DFT results

1. elementary step CH3O* + * → CH3* + O* on Mo(111): r²SCAN+rVV10//rev-vdW-DF2 (remark: the same calculation in rev-vdW-DF2 missed its lab check) intrinsic activation energy of the surface step, from the adsorbed reactant 1.37 eV
2. splitting of surface-bound C2H5 into surface-bound C2H4 and one hydrogen adatom on the (001) face of beta-Mo2N terminated by molybdenum and nitrogen: optB88-vdW//rev-vdW-DF2 (remark: the same calculation in rev-vdW-DF2 missed its lab check) intrinsic activation energy of the surface step, from the adsorbed reactant 0.48 eV
3. the reaction H2O* → OH* + H* on Sc/Si-terminated ScSi(010) (axes c < a < b): rev-vdW-DF2 (remark: this method missed its lab check) intrinsic activation energy of the surface step, from the adsorbed reactant 0.52 eV, saddle-point energy with respect to the gaseous reactant -0.33 eV
4. surface reaction W(CH3)2_ads → W(CH3)_ads + CH3_ads over W(110): optB88-vdW//rev-vdW-DF2 (remark: the same calculation in rev-vdW-DF2 missed its lab check) intrinsic activation energy of the surface step, from the adsorbed reactant 0.71 eV